Calculated properties

Formula, Symmetry, Case, Functional, Remark, Result
Sr2CrNbO6, C2/m, +1% uniaxial strain along [010], DFT (PBEsol), not the ground state, maximum spin magnetic moment on a single atom 2.343 μB; E(ε) − E(0) 0.923 meV/atom; applied uniaxial stress (σ > 0 for tension) 2.474 GPa
Fr3CsAt4, Im-3m, -, r2SCANh, -, alloy formation enthalpy from the Pm-3m parent compounds FrAt and CsAt 0.647 meV/atom
SrGe2Se3, P-3m1, -, r2SCAN meta-GGA, -, electron band mass 0.21 m₀
ZrP, R3m, -, HSE06 hybrid DFT, -, computed E_gap 0.00 eV
Ag3HfF7, Cm, -, DFT (PBEsol), -, incompressibility 40 GPa
YLaSi2, Pmc2_1, -, MACE-MPA-0 (machine-learned potential), -, formation energy -0.77 eV/atom
CdZn3S4, Amm2, -1.6% biaxial strain in the (001) plane, r2SCAN meta-GGA, -, lattice parameter a 3.822 angstrom; b lattice parameter 7.678 angstrom; unit cell dimension c 11.28 angstrom; crystallographic density D_x 4.382 g/cc; nearest-neighbor distance averaged over all atoms 2.349 angstrom; min. Cd–1NN distance 2.481 angstrom
TlSbTeO6, P312, -2% biaxial strain in the (0001) plane, HSEsol, -, computed smallest direct gap 3.565 eV